First-principles data

With r2SCAN, we obtain for orthorhombic Zn2SiO5 [Imm2] a gap slope with pressure of 62.5 meV/GPa, a calculated gap slope with log volume of -6.07 eV, a calculated least direct gap slope with log volume of -6.13 eV and a hydrostatic bulk modulus of 97.1 GPa.

Calculations on CrFeSb4 [P2/m] with r2SCAN yield a field gradient Vzz (Cr) of -2.34 ×10²¹ V/m², a field gradient's asymmetry (Cr) of 0.15, a quadrupole coupling size (Cr) of 8.47 MHz, a highest NQR line (Cr) of 4.25 MHz, a field gradient Vzz (Fe) of -8.68 ×10²¹ V/m² and a field gradient's asymmetry (Fe) of 0.60.